Calculated properties

Cu<sub>2</sub>PtPd<sub>2</sub> in Pm was studied in MS1 (remark: doubtful: it includes the strain energy of another functional's geometry), where its mixing energy relative to Pt<sub>3</sub>Cu<sub>2</sub> and Pd<sub>3</sub>Cu<sub>2</sub> in the R-3m structure equals -9.486 meV atom⁻¹.